Relaxed structures from a DFT study of these cases:
- MoCl5 adsorbed on a full inhibitor layer of p-toluidine (bound by toluidine → C7H8N* + ½ H2; 5.6 per nm²) on bare TiN(100)
- the reaction MoCl5 → MoCl4* + Cl* at a full inhibitor layer of p-toluidine (bound by toluidine → C7H8N* + ½ H2; 5.6 per nm²) on bare TiN(100)
- the reaction [C7H8N]* + MoCl5 → Cl* + [C7H8N]MoCl4 at a full inhibitor layer of p-toluidine (bound by toluidine → C7H8N* + ½ H2; 5.6 per nm²) on bare TiN(100)
- MoCl5 adsorbed on a full inhibitor layer of p-toluidine (bound by toluidine → C7H8N* + ½ H2; 5.6 per nm²), less one molecule per cell, on bare TiN(100)
- the reaction [C7H8N]* + MoCl5 → Cl* + [C7H8N]MoCl4* at a full inhibitor layer of p-toluidine (bound by toluidine → C7H8N* + ½ H2; 5.6 per nm²), less one molecule per cell, on bare TiN(100)
- the reaction MoCl5 → MoCl4* + Cl* at a full inhibitor layer of p-toluidine (bound by toluidine → C7H8N* + ½ H2; 5.6 per nm²), less one molecule per cell, on bare TiN(100)

They can include metastable forms and reference structures, such as a clean host or a free molecule. Learned potentials proposed many of the starting structures, and made any amorphous part.

A slab (C70Cl5H80MoN90Ti80, net moment 1.7 μB), relaxed in r2SCAN+rVV10 with the first 80 atoms held:
326
Lattice="13.3585 0 0 0 13.3585 0 0 0 32.5" pbc="T T F"
N 0 0 6
N 6.679 0 6
Ti 4.676 0.668 6
Ti 11.355 0.668 6
N 2.672 1.336 6
N 9.351 1.336 6
Ti 0.668 2.004 6
Ti 7.347 2.004 6
N 5.343 2.672 6
N 12.023 2.672 6
Ti 3.34 3.34 6
Ti 10.019 3.34 6
N 1.336 4.008 6
N 8.015 4.008 6
Ti 6.011 4.676 6
Ti 12.691 4.676 6
N 4.008 5.343 6
N 10.687 5.343 6
Ti 2.004 6.011 6
Ti 8.683 6.011 6
N 0 6.679 6
N 6.679 6.679 6
Ti 4.676 7.347 6
Ti 11.355 7.347 6
N 2.672 8.015 6
N 9.351 8.015 6
Ti 0.668 8.683 6
Ti 7.347 8.683 6
N 5.343 9.351 6
N 12.023 9.351 6
Ti 3.34 10.019 6
Ti 10.019 10.019 6
N 1.336 10.687 6
N 8.015 10.687 6
Ti 6.011 11.355 6
Ti 12.691 11.355 6
N 4.008 12.023 6
N 10.687 12.023 6
Ti 2.004 12.691 6
Ti 8.683 12.691 6
Ti 0 0 8.112
Ti 6.679 0 8.112
N 4.676 0.668 8.112
N 11.355 0.668 8.112
Ti 2.672 1.336 8.112
Ti 9.351 1.336 8.112
N 0.668 2.004 8.112
N 7.347 2.004 8.112
Ti 5.343 2.672 8.112
Ti 12.023 2.672 8.112
N 3.34 3.34 8.112
N 10.019 3.34 8.112
Ti 1.336 4.008 8.112
Ti 8.015 4.008 8.112
N 6.011 4.676 8.112
N 12.691 4.676 8.112
Ti 4.008 5.343 8.112
Ti 10.687 5.343 8.112
N 2.004 6.011 8.112
N 8.683 6.011 8.112
Ti 0 6.679 8.112
Ti 6.679 6.679 8.112
N 4.676 7.347 8.112
N 11.355 7.347 8.112
Ti 2.672 8.015 8.112
Ti 9.351 8.015 8.112
N 0.668 8.683 8.112
N 7.347 8.683 8.112
Ti 5.343 9.351 8.112
Ti 12.023 9.351 8.112
N 3.34 10.019 8.112
N 10.019 10.019 8.112
Ti 1.336 10.687 8.112
Ti 8.015 10.687 8.112
N 6.011 11.355 8.112
N 12.691 11.355 8.112
Ti 4.008 12.023 8.112
Ti 10.687 12.023 8.112
N 2.004 12.691 8.112
N 8.683 12.691 8.112
N 0 0 10.237
Ti 4.685 0.664 10.238
Ti 11.352 0.658 10.24
N 9.351 1.336 10.238
Ti 0.659 2.006 10.23
Ti 7.35 2.012 10.229
N 5.343 2.672 10.238
Ti 3.336 3.329 10.239
Ti 10.029 3.335 10.239
N 1.336 4.007 10.238
Ti 6.003 4.678 10.228
Ti 12.693 4.683 10.229
N 10.686 5.343 10.238
Ti 2.014 6.006 10.237
Ti 8.68 6.001 10.239
N 6.68 6.68 10.238
Ti 11.346 7.349 10.227
Ti 4.679 7.354 10.228
N 2.672 8.014 10.236
Ti 0.664 8.67 10.236
Ti 7.357 8.679 10.238
N 12.023 9.351 10.237
Ti 3.334 10.021 10.224
Ti 10.021 10.026 10.228
N 8.015 10.687 10.237
Ti 6.009 11.345 10.238
Ti 12.699 11.352 10.237
N 4.008 12.023 10.238
Ti 2.007 12.701 10.229
Ti 8.675 12.694 10.228
N 6.677 -0.001 10.252
N 2.674 1.337 10.252
N 12.021 2.67 10.253
N 8.017 4.008 10.253
N 4.006 5.342 10.253
N 0.002 6.679 10.252
N 9.349 8.013 10.253
N 5.347 9.351 10.251
N 1.334 10.685 10.251
N 10.688 12.023 10.252
Ti 9.36 1.337 12.23
Ti 5.338 2.666 12.23
Ti 1.345 4.008 12.231
Ti 10.681 5.337 12.23
Ti 6.688 6.68 12.23
Ti 2.667 8.006 12.227
Ti 12.031 9.351 12.228
Ti 8.008 10.681 12.229
Ti 4.017 12.024 12.23
Ti 13.354 13.349 12.232
N 11.348 0.648 12.346
N 4.695 0.662 12.347
N 0.653 2.011 12.299
N 7.349 2.02 12.299
N 3.333 3.321 12.345
N 10.039 3.334 12.348
N 5.998 4.683 12.299
N 12.692 4.69 12.299
N 2.023 6.004 12.346
N 8.676 5.992 12.347
N 4.678 7.363 12.298
N 11.341 7.354 12.298
N 0.661 8.659 12.34
N 7.367 8.677 12.346
N 3.331 10.022 12.289
N 10.02 10.034 12.297
N 6.005 11.336 12.346
N 12.709 11.345 12.341
N 2.007 12.707 12.299
N 8.668 12.699 12.298
Ti 1.357 10.699 12.543
Ti 6.693 0.023 12.574
Ti 2.646 1.338 12.576
Ti 12.037 2.694 12.577
Ti 7.989 4.009 12.573
Ti 4.023 5.366 12.573
Ti 13.333 6.68 12.571
Ti 9.365 8.038 12.571
Ti 5.316 9.353 12.573
Ti 10.658 12.023 12.57
N 6.937 0.069 14.501
N 2.466 1.186 14.501
N 12.285 2.738 14.504
N 7.807 3.838 14.503
N 4.269 5.417 14.502
N 13.148 6.508 14.5
N 9.612 8.082 14.5
N 5.135 9.189 14.502
N 1.635 10.715 14.467
N 10.468 11.855 14.497
H 13.046 12.586 14.557
H 10.1 1.181 14.683
H 5.007 1.969 14.693
H 2.1 3.872 14.682
H 10.346 4.627 14.708
H 7.465 6.524 14.695
H 2.332 7.31 14.683
H 12.808 9.193 14.669
H 7.671 9.969 14.695
H 2.392 10.09 14.741
H 4.788 11.874 14.691
H 2.51 0.2 14.76
H 13.05 2.111 14.753
H 7.849 2.851 14.755
H 5.027 4.785 14.759
H 13.192 5.523 14.758
H 10.375 7.454 14.751
H 5.182 8.203 14.756
H 10.522 10.87 14.753
H 7.698 12.798 14.755
C 0.168 12.36 15.507
C 10.028 0.628 15.619
C 6.487 0.706 15.641
C 5.492 1.692 15.628
C 2.226 1.934 15.638
C 2.034 3.321 15.619
C 11.838 3.371 15.648
C 10.837 4.352 15.64
C 7.569 4.581 15.642
C 7.388 5.97 15.629
C 3.819 6.061 15.638
C 2.82 7.044 15.619
C 12.908 7.259 15.634
C 12.726 8.648 15.608
C 9.163 8.718 15.64
C 8.162 9.698 15.628
C 4.897 9.933 15.641
C 4.712 11.322 15.626
C 1.166 11.381 15.578
C 10.222 12.599 15.635
H 12.288 0.364 16.583
H 12.401 10.429 16.735
C 13.053 12.964 16.659
C 9.848 1.328 16.803
C 5.044 2.259 16.812
H 9.701 2.397 16.763
H 4.282 3.023 16.773
C 1.852 4.022 16.802
C 10.393 4.913 16.829
H 1.695 5.09 16.76
H 9.626 5.673 16.796
C 7.204 6.669 16.813
C 2.37 7.615 16.8
H 7.059 7.738 16.775
H 1.603 8.375 16.756
C 12.543 9.359 16.784
C 7.717 10.265 16.813
H 6.948 11.023 16.776
C 1.665 11.055 16.849
C 4.521 12.02 16.809
H 4.372 13.089 16.769
H 2.362 0.231 16.926
C 7.009 0.339 16.892
C 2.213 1.3 16.891
H 13.149 2.257 16.924
H 7.672 2.87 16.926
C 12.372 3.007 16.894
C 7.538 3.942 16.892
H 5.113 4.947 16.93
H 13.015 5.561 16.935
C 4.343 5.704 16.89
C 12.877 6.632 16.89
H 10.467 7.603 16.92
H 5.015 8.227 16.928
C 9.694 8.357 16.888
C 4.872 9.297 16.892
H 2.436 10.302 16.921
H 10.365 10.895 16.923
C 10.212 11.964 16.887
H 7.779 12.94 16.926
C 0.174 12.62 17.921
C 9.852 0.695 18.048
C 1.863 3.392 18.048
C 2.878 7.243 18.046
C 12.535 8.736 18.035
C 1.178 11.656 17.992
C 6.549 0.906 18.064
C 5.549 1.875 18.057
C 2.044 2.011 18.063
C 11.917 3.569 18.071
C 10.91 4.53 18.068
C 7.36 4.65 18.064
C 7.198 6.032 18.056
C 3.882 6.279 18.059
C 12.698 7.353 18.055
C 9.239 8.927 18.061
C 8.233 9.889 18.055
C 4.684 10.006 18.063
C 4.509 11.388 18.055
C 10.036 12.673 18.059
H 12.496 0.863 18.901
H 6.987 0.597 19.007
H 2.051 1.491 19.015
H 12.362 3.26 19.012
H 7.333 4.113 19.006
H 4.321 5.975 19.003
H 12.674 6.825 19.002
H 9.688 8.628 19.002
H 4.659 9.471 19.006
H 1.591 11.389 18.958
H 10.039 12.146 19.007
H 11.679 10.371 19.139
C 13.025 13.302 19.145
H 8.998 2.32 19.16
H 4.732 3.521 19.166
H 1.02 5.024 19.159
H 10.128 6.183 19.196
H 6.353 7.665 19.166
H 2.071 8.902 19.152
H 7.416 11.541 19.159
H 3.677 13.04 19.154
C 9.647 1.456 19.319
C 5.062 2.493 19.329
C 1.659 4.153 19.321
C 10.426 5.143 19.345
C 6.996 6.797 19.327
C 2.386 7.87 19.313
C 12.337 9.514 19.297
C 7.749 10.515 19.327
C 4.285 12.15 19.323
H 10.591 1.829 19.725
H 4.211 1.948 19.749
H 2.608 4.522 19.721
H 9.552 4.614 19.737
H 7.944 7.172 19.724
H 1.523 7.333 19.716
H 13.279 9.914 19.681
H 6.896 9.969 19.742
H 12.342 12.669 19.719
H 0.505 0.204 19.797
H 5.228 12.491 19.76
H 9.211 0.822 20.095
H 5.842 2.492 20.093
H 1.217 3.521 20.093
H 11.195 5.104 20.119
H 6.549 6.169 20.1
H 3.157 7.859 20.087
H 11.914 8.893 20.089
H 8.53 10.522 20.089
H 3.785 11.542 20.078
Cl 12.672 2.046 21.71
Cl 1.167 11.488 21.74
Cl 2.412 1.114 21.843
Mo 0.334 0.137 22.493
Cl 11.563 12.49 22.58
Cl 0.662 0.309 24.676

A slab (C70Cl5H80MoN90Ti80, net moment 1.7 μB), relaxed in r2SCAN+rVV10 with the first 80 atoms held:
326
Lattice="13.3585 0 0 0 13.3585 0 0 0 32.5" pbc="T T F"
N 0 0 6
N 6.679 0 6
Ti 4.676 0.668 6
Ti 11.355 0.668 6
N 2.672 1.336 6
N 9.351 1.336 6
Ti 0.668 2.004 6
Ti 7.347 2.004 6
N 5.343 2.672 6
N 12.023 2.672 6
Ti 3.34 3.34 6
Ti 10.019 3.34 6
N 1.336 4.008 6
N 8.015 4.008 6
Ti 6.011 4.676 6
Ti 12.691 4.676 6
N 4.008 5.343 6
N 10.687 5.343 6
Ti 2.004 6.011 6
Ti 8.683 6.011 6
N 0 6.679 6
N 6.679 6.679 6
Ti 4.676 7.347 6
Ti 11.355 7.347 6
N 2.672 8.015 6
N 9.351 8.015 6
Ti 0.668 8.683 6
Ti 7.347 8.683 6
N 5.343 9.351 6
N 12.023 9.351 6
Ti 3.34 10.019 6
Ti 10.019 10.019 6
N 1.336 10.687 6
N 8.015 10.687 6
Ti 6.011 11.355 6
Ti 12.691 11.355 6
N 4.008 12.023 6
N 10.687 12.023 6
Ti 2.004 12.691 6
Ti 8.683 12.691 6
Ti 0 0 8.112
Ti 6.679 0 8.112
N 4.676 0.668 8.112
N 11.355 0.668 8.112
Ti 2.672 1.336 8.112
Ti 9.351 1.336 8.112
N 0.668 2.004 8.112
N 7.347 2.004 8.112
Ti 5.343 2.672 8.112
Ti 12.023 2.672 8.112
N 3.34 3.34 8.112
N 10.019 3.34 8.112
Ti 1.336 4.008 8.112
Ti 8.015 4.008 8.112
N 6.011 4.676 8.112
N 12.691 4.676 8.112
Ti 4.008 5.343 8.112
Ti 10.687 5.343 8.112
N 2.004 6.011 8.112
N 8.683 6.011 8.112
Ti 0 6.679 8.112
Ti 6.679 6.679 8.112
N 4.676 7.347 8.112
N 11.355 7.347 8.112
Ti 2.672 8.015 8.112
Ti 9.351 8.015 8.112
N 0.668 8.683 8.112
N 7.347 8.683 8.112
Ti 5.343 9.351 8.112
Ti 12.023 9.351 8.112
N 3.34 10.019 8.112
N 10.019 10.019 8.112
Ti 1.336 10.687 8.112
Ti 8.015 10.687 8.112
N 6.011 11.355 8.112
N 12.691 11.355 8.112
Ti 4.008 12.023 8.112
Ti 10.687 12.023 8.112
N 2.004 12.691 8.112
N 8.683 12.691 8.112
N 0 0 10.239
Ti 4.686 0.665 10.238
Ti 11.352 0.659 10.24
N 9.351 1.337 10.239
Ti 0.659 2.006 10.23
Ti 7.35 2.012 10.229
N 5.343 2.672 10.239
Ti 3.336 3.329 10.239
Ti 10.029 3.336 10.238
N 1.336 4.007 10.239
Ti 6.003 4.678 10.228
Ti 12.693 4.683 10.229
N 10.686 5.343 10.239
Ti 2.014 6.006 10.237
Ti 8.679 6.001 10.239
N 6.679 6.68 10.239
Ti 11.346 7.349 10.228
Ti 4.679 7.355 10.228
N 2.671 8.014 10.238
Ti 0.664 8.671 10.237
Ti 7.357 8.68 10.238
N 12.023 9.351 10.239
Ti 3.334 10.021 10.225
Ti 10.021 10.027 10.228
N 8.014 10.687 10.239
Ti 6.008 11.346 10.238
Ti 12.699 11.352 10.237
N 4.007 12.024 10.239
Ti 2.007 12.701 10.229
Ti 8.675 12.694 10.228
N 6.677 -0.001 10.252
N 2.674 1.337 10.252
N 12.02 2.67 10.252
N 8.018 4.009 10.253
N 4.005 5.342 10.252
N 0.002 6.679 10.251
N 9.348 8.013 10.252
N 5.347 9.352 10.251
N 1.334 10.685 10.251
N 10.689 12.024 10.252
Ti 9.359 1.337 12.23
Ti 5.338 2.666 12.229
Ti 1.344 4.008 12.23
Ti 10.681 5.337 12.229
Ti 6.687 6.681 12.229
Ti 2.667 8.006 12.227
Ti 12.03 9.351 12.228
Ti 8.008 10.681 12.229
Ti 4.016 12.024 12.229
Ti 13.354 13.349 12.232
N 11.348 0.648 12.345
N 4.696 0.662 12.346
N 0.653 2.012 12.298
N 7.349 2.021 12.298
N 3.333 3.321 12.344
N 10.039 3.334 12.347
N 5.997 4.683 12.298
N 12.692 4.691 12.297
N 2.024 6.004 12.345
N 8.676 5.992 12.346
N 4.678 7.364 12.297
N 11.34 7.354 12.297
N 0.661 8.659 12.34
N 7.367 8.677 12.345
N 3.33 10.023 12.288
N 10.021 10.035 12.296
N 6.004 11.335 12.345
N 12.709 11.345 12.34
N 2.007 12.707 12.298
N 8.667 12.699 12.297
Ti 1.357 10.699 12.542
Ti 6.693 0.023 12.572
Ti 2.647 1.338 12.573
Ti 12.037 2.693 12.575
Ti 7.989 4.01 12.571
Ti 4.022 5.366 12.57
Ti 13.333 6.68 12.568
Ti 9.365 8.037 12.569
Ti 5.316 9.353 12.57
Ti 10.658 12.024 12.568
N 6.939 0.068 14.5
N 2.464 1.184 14.499
N 12.285 2.738 14.502
N 7.805 3.836 14.501
N 4.271 5.416 14.499
N 13.147 6.505 14.498
N 9.613 8.081 14.497
N 5.134 9.185 14.499
N 1.637 10.714 14.467
N 10.468 11.853 14.495
H 13.046 12.582 14.564
H 10.105 1.178 14.686
H 5.007 1.964 14.696
H 13.055 2.115 14.747
H 7.842 2.848 14.749
H 2.102 3.869 14.685
H 10.342 4.621 14.711
H 7.469 6.521 14.699
H 2.33 7.304 14.686
H 10.38 7.457 14.746
H 5.174 8.198 14.75
H 12.814 9.189 14.67
H 7.669 9.965 14.698
H 2.398 10.094 14.736
H 10.518 10.866 14.748
H 4.79 11.87 14.695
H 2.504 0.197 14.754
H 5.033 4.788 14.753
H 13.185 5.518 14.753
H 7.703 12.8 14.75
C 0.17 12.355 15.513
C 10.032 0.624 15.621
C 6.488 0.701 15.642
C 5.493 1.687 15.631
C 2.228 1.929 15.638
C 2.036 3.317 15.621
C 11.838 3.368 15.647
C 10.836 4.347 15.642
C 7.571 4.576 15.643
C 7.391 5.966 15.632
C 3.821 6.056 15.637
C 2.82 7.037 15.621
C 12.909 7.254 15.633
C 12.73 8.643 15.609
C 9.165 8.715 15.639
C 8.163 9.694 15.631
C 4.9 9.927 15.641
C 4.714 11.316 15.629
C 1.169 11.377 15.58
C 10.225 12.594 15.635
H 12.291 0.356 16.595
H 12.407 10.422 16.738
C 13.057 12.957 16.668
C 9.853 1.322 16.806
C 5.045 2.251 16.816
H 9.705 2.391 16.768
H 4.283 3.015 16.779
C 1.854 4.016 16.806
C 10.393 4.907 16.831
H 1.698 5.084 16.766
H 9.625 5.666 16.801
C 7.209 6.662 16.818
C 2.371 7.606 16.803
H 7.065 7.732 16.783
H 1.604 8.366 16.762
C 12.549 9.353 16.786
C 7.719 10.258 16.818
H 6.95 11.016 16.784
C 4.525 12.012 16.814
H 4.376 13.081 16.776
H 2.364 0.224 16.922
C 7.011 0.332 16.891
C 2.216 1.294 16.889
H 13.151 2.252 16.92
H 7.673 2.862 16.922
C 12.373 3.002 16.893
C 7.54 3.934 16.89
H 5.118 4.941 16.926
H 13.014 5.554 16.932
C 4.346 5.697 16.888
C 12.879 6.625 16.888
H 10.471 7.598 16.915
H 5.019 8.217 16.923
C 9.697 8.351 16.886
C 4.876 9.288 16.89
H 2.44 10.293 16.918
H 10.368 10.888 16.92
C 1.669 11.047 16.85
C 10.216 11.958 16.886
H 7.782 12.934 16.923
C 0.18 12.609 17.928
C 2.882 7.233 18.048
C 12.539 8.728 18.036
C 1.183 11.644 17.995
C 9.857 0.687 18.05
C 6.552 0.896 18.065
C 5.551 1.865 18.06
C 2.048 2.002 18.063
C 1.865 3.383 18.051
C 11.92 3.563 18.071
C 10.912 4.524 18.07
C 7.363 4.64 18.065
C 7.204 6.023 18.06
C 3.887 6.27 18.059
C 12.701 7.345 18.054
C 9.244 8.919 18.061
C 8.237 9.882 18.058
C 4.69 9.994 18.063
C 4.516 11.376 18.058
C 10.043 12.666 18.06
H 12.493 0.843 18.914
H 6.987 0.583 19.008
H 2.058 1.48 19.015
H 12.365 3.252 19.011
H 7.339 4.101 19.006
H 4.327 5.965 19.002
H 12.676 6.815 19.001
H 9.692 8.617 19.001
H 4.67 9.458 19.006
H 1.594 11.374 18.961
H 10.048 12.137 19.008
H 11.731 10.392 19.132
H 8.993 2.304 19.164
H 4.708 3.499 19.167
H 1.023 5.013 19.163
H 10.115 6.171 19.195
H 6.389 7.672 19.168
H 2.092 8.897 19.159
H 7.402 11.524 19.161
H 3.718 13.047 19.153
C 13.036 13.289 19.156
C 9.65 1.447 19.322
C 5.063 2.481 19.334
C 1.66 4.141 19.325
C 10.429 5.136 19.348
C 7.004 6.785 19.333
C 2.393 7.859 19.317
C 12.343 9.505 19.3
C 7.756 10.505 19.331
C 4.292 12.136 19.328
H 10.593 1.829 19.725
H 2.609 4.508 19.728
H 9.567 4.595 19.748
H 7.957 7.128 19.747
H 1.52 7.331 19.713
H 13.293 9.853 19.714
H 12.367 12.649 19.739
H 0.522 0.203 19.794
H 4.231 1.917 19.768
H 6.92 9.945 19.761
H 5.238 12.439 19.788
H 9.223 0.809 20.099
H 5.852 2.503 20.089
H 1.215 3.508 20.095
H 11.206 5.112 20.115
H 6.527 6.165 20.094
H 3.16 7.834 20.093
H 11.87 8.897 20.074
H 8.547 10.533 20.084
H 3.756 11.539 20.068
Cl 12.667 2.025 21.743
Cl 1.177 11.452 21.761
Cl 2.399 1.082 21.86
Mo 0.325 0.102 22.501
Cl 11.555 12.447 22.53
Cl 0.619 0.254 24.688

A slab (C70H80N90Ti80), relaxed in r2SCAN+rVV10 with the first 80 atoms held:
320
Lattice="13.3585 0 0 0 13.3585 0 0 0 27.5" pbc="T T F"
N 0 0 6
N 6.679 0 6
Ti 4.676 0.668 6
Ti 11.355 0.668 6
N 2.672 1.336 6
N 9.351 1.336 6
Ti 0.668 2.004 6
Ti 7.347 2.004 6
N 5.343 2.672 6
N 12.023 2.672 6
Ti 3.34 3.34 6
Ti 10.019 3.34 6
N 1.336 4.008 6
N 8.015 4.008 6
Ti 6.011 4.676 6
Ti 12.691 4.676 6
N 4.008 5.343 6
N 10.687 5.343 6
Ti 2.004 6.011 6
Ti 8.683 6.011 6
N 0 6.679 6
N 6.679 6.679 6
Ti 4.676 7.347 6
Ti 11.355 7.347 6
N 2.672 8.015 6
N 9.351 8.015 6
Ti 0.668 8.683 6
Ti 7.347 8.683 6
N 5.343 9.351 6
N 12.023 9.351 6
Ti 3.34 10.019 6
Ti 10.019 10.019 6
N 1.336 10.687 6
N 8.015 10.687 6
Ti 6.011 11.355 6
Ti 12.691 11.355 6
N 4.008 12.023 6
N 10.687 12.023 6
Ti 2.004 12.691 6
Ti 8.683 12.691 6
Ti 0 0 8.112
Ti 6.679 0 8.112
N 4.676 0.668 8.112
N 11.355 0.668 8.112
Ti 2.672 1.336 8.112
Ti 9.351 1.336 8.112
N 0.668 2.004 8.112
N 7.347 2.004 8.112
Ti 5.343 2.672 8.112
Ti 12.023 2.672 8.112
N 3.34 3.34 8.112
N 10.019 3.34 8.112
Ti 1.336 4.008 8.112
Ti 8.015 4.008 8.112
N 6.011 4.676 8.112
N 12.691 4.676 8.112
Ti 4.008 5.343 8.112
Ti 10.687 5.343 8.112
N 2.004 6.011 8.112
N 8.683 6.011 8.112
Ti 0 6.679 8.112
Ti 6.679 6.679 8.112
N 4.676 7.347 8.112
N 11.355 7.347 8.112
Ti 2.672 8.015 8.112
Ti 9.351 8.015 8.112
N 0.668 8.683 8.112
N 7.347 8.683 8.112
Ti 5.343 9.351 8.112
Ti 12.023 9.351 8.112
N 3.34 10.019 8.112
N 10.019 10.019 8.112
Ti 1.336 10.687 8.112
Ti 8.015 10.687 8.112
N 6.011 11.355 8.112
N 12.691 11.355 8.112
Ti 4.008 12.023 8.112
Ti 10.687 12.023 8.112
N 2.004 12.691 8.112
N 8.683 12.691 8.112
N -0.001 0 10.237
Ti 4.685 0.664 10.237
Ti 11.351 0.658 10.237
N 9.351 1.337 10.237
Ti 0.659 2.007 10.226
Ti 7.35 2.012 10.227
N 5.343 2.672 10.237
Ti 3.336 3.33 10.237
Ti 10.029 3.336 10.237
N 1.336 4.008 10.237
Ti 6.003 4.679 10.226
Ti 12.693 4.684 10.227
N 10.686 5.344 10.237
Ti 2.014 6.008 10.237
Ti 8.68 6.001 10.237
N 6.679 6.68 10.237
Ti 4.678 7.356 10.227
Ti 11.346 7.35 10.226
N 2.671 8.015 10.237
Ti 0.664 8.673 10.237
Ti 7.357 8.679 10.237
N 12.023 9.352 10.237
Ti 3.331 10.022 10.226
Ti 10.021 10.027 10.227
N 8.014 10.687 10.237
Ti 6.008 11.345 10.237
Ti 12.7 11.351 10.237
N 4.007 12.023 10.237
Ti 2.006 12.699 10.227
Ti 8.675 12.694 10.226
N 2.674 1.337 10.255
N 12.02 2.67 10.255
N 8.017 4.008 10.255
N 4.005 5.342 10.255
N 0.002 6.68 10.255
N 9.348 8.014 10.255
N 5.346 9.352 10.255
N 1.333 10.685 10.255
N 10.689 12.024 10.255
N 6.677 13.357 10.255
Ti 9.358 1.336 12.227
Ti 5.338 2.666 12.227
Ti 1.343 4.008 12.227
Ti 10.681 5.338 12.227
Ti 6.687 6.68 12.227
Ti 2.666 8.009 12.227
Ti 12.03 9.351 12.227
Ti 8.01 10.681 12.227
Ti 4.015 12.023 12.227
Ti 13.353 13.353 12.227
N 11.348 0.649 12.347
N 4.694 0.662 12.347
N 0.656 2.01 12.296
N 7.348 2.017 12.296
N 3.333 3.321 12.347
N 10.038 3.334 12.347
N 6 4.682 12.296
N 12.692 4.689 12.296
N 2.023 6.005 12.347
N 8.676 5.992 12.347
N 4.677 7.361 12.296
N 11.343 7.354 12.296
N 0.661 8.664 12.347
N 7.366 8.677 12.347
N 3.328 10.025 12.296
N 10.02 10.032 12.296
N 6.004 11.335 12.347
N 12.71 11.349 12.347
N 2.005 12.704 12.296
N 8.671 12.697 12.296
Ti 6.692 0.021 12.553
Ti 2.647 1.338 12.553
Ti 12.035 2.693 12.553
Ti 7.99 4.01 12.553
Ti 4.02 5.365 12.553
Ti 13.334 6.681 12.553
Ti 9.364 8.037 12.553
Ti 5.319 9.353 12.553
Ti 1.348 10.708 12.553
Ti 10.662 12.025 12.553
N 6.958 0.048 14.493
N 2.466 1.142 14.494
N 12.301 2.72 14.494
N 7.809 3.814 14.494
N 4.286 5.392 14.494
N 13.153 6.485 14.494
N 9.63 8.063 14.493
N 5.137 9.157 14.494
N 1.615 10.735 14.493
N 10.481 11.828 14.494
H 2.501 0.151 14.73
H 10.155 1.151 14.716
H 5.008 1.918 14.716
H 13.073 2.098 14.73
H 7.843 2.823 14.73
H 2.139 3.824 14.717
H 10.352 4.591 14.716
H 5.058 4.77 14.73
H 13.187 5.495 14.73
H 7.482 6.496 14.717
H 2.337 7.263 14.717
H 10.402 7.442 14.729
H 5.172 8.166 14.73
H 12.827 9.167 14.717
H 7.68 9.934 14.717
H 2.387 10.114 14.729
H 10.516 10.838 14.73
H 4.811 11.838 14.717
H 13.023 12.605 14.716
H 7.73 12.785 14.73
C 10.081 0.589 15.645
C 6.509 0.664 15.641
C 5.501 1.639 15.645
C 2.242 1.87 15.641
C 2.066 3.261 15.646
C 11.852 3.336 15.641
C 10.845 4.311 15.645
C 7.585 4.542 15.642
C 7.409 5.933 15.646
C 3.837 6.008 15.642
C 2.829 6.983 15.646
C 12.929 7.214 15.641
C 12.753 8.605 15.646
C 9.181 8.679 15.641
C 8.173 9.654 15.646
C 4.914 9.885 15.642
C 4.738 11.276 15.646
C 1.166 11.351 15.641
C 0.158 12.326 15.645
C 10.257 12.557 15.641
H 12.306 0.279 16.811
C 9.903 1.275 16.837
C 5.06 2.193 16.837
H 9.758 2.345 16.81
H 4.29 2.951 16.811
C 1.887 3.947 16.837
C 10.403 4.865 16.837
H 1.742 5.017 16.811
H 9.634 5.623 16.81
C 7.231 6.619 16.838
C 2.389 7.537 16.838
H 7.086 7.689 16.811
H 1.619 8.295 16.812
C 12.575 9.291 16.837
C 7.732 10.208 16.838
H 12.431 10.361 16.811
H 6.963 10.966 16.812
C 4.56 11.962 16.838
C 13.075 12.88 16.837
H 4.415 13.032 16.811
H 2.348 0.146 16.907
C 7.047 0.294 16.884
C 2.214 1.218 16.885
H 13.167 2.216 16.907
H 7.692 2.818 16.907
C 12.39 2.966 16.885
C 7.558 3.89 16.885
H 5.152 4.887 16.907
H 13.034 5.49 16.907
C 4.375 5.638 16.885
C 12.9 6.561 16.885
H 10.497 7.56 16.906
H 5.02 8.161 16.907
C 9.719 8.309 16.884
C 4.886 9.233 16.885
H 2.482 10.232 16.906
H 10.363 10.833 16.907
C 1.704 10.982 16.884
C 10.229 11.905 16.885
H 7.824 12.903 16.906
C 9.897 0.625 18.072
C 6.594 0.852 18.064
C 5.583 1.807 18.073
C 2.04 1.915 18.065
C 1.881 3.297 18.073
C 11.936 3.523 18.065
C 10.925 4.479 18.073
C 7.384 4.586 18.065
C 7.225 5.969 18.073
C 3.922 6.194 18.065
C 2.911 7.15 18.073
C 12.726 7.258 18.065
C 12.569 8.641 18.073
C 9.267 8.866 18.064
C 8.255 9.822 18.073
C 4.712 9.93 18.065
C 4.554 11.312 18.073
C 1.251 11.539 18.064
C 0.24 12.494 18.073
C 10.055 12.601 18.065
H 7.048 0.542 19.001
H 2.015 1.366 19.001
H 12.389 3.213 19.001
H 7.36 4.038 19.002
H 4.375 5.884 19.002
H 12.701 6.71 19.001
H 9.721 8.557 19
H 4.688 9.381 19.002
H 1.705 11.229 19.001
H 10.03 12.053 19.001
H 12.828 0.79 19.204
H 9.04 2.238 19.201
H 4.813 3.462 19.204
H 1.021 4.908 19.203
H 10.133 6.127 19.199
H 6.34 7.562 19.209
H 2.15 8.808 19.207
H 11.696 10.242 19.207
H 7.474 11.472 19.203
H 3.686 12.917 19.206
C 9.699 1.38 19.351
C 5.098 2.418 19.351
C 1.683 4.052 19.351
C 10.439 5.09 19.351
C 7.025 6.723 19.352
C 2.426 7.761 19.352
C 12.371 9.396 19.352
C 7.77 10.432 19.352
C 4.356 12.067 19.352
C 13.113 13.105 19.351
H 10.645 1.77 19.74
H 4.214 1.899 19.736
H 2.628 4.445 19.738
H 9.57 4.556 19.749
H 7.965 7.142 19.724
H 1.537 7.249 19.733
H 13.314 9.803 19.729
H 6.893 9.905 19.742
H 5.299 12.469 19.734
H 12.23 12.585 19.736
H 9.267 0.74 20.123
H 5.867 2.373 20.126
H 1.255 3.41 20.125
H 11.216 5.065 20.119
H 6.623 6.074 20.133
H 3.192 7.707 20.13
H 11.958 8.749 20.13
H 8.542 10.396 20.124
H 3.937 11.423 20.128
H 0.524 13.06 20.126
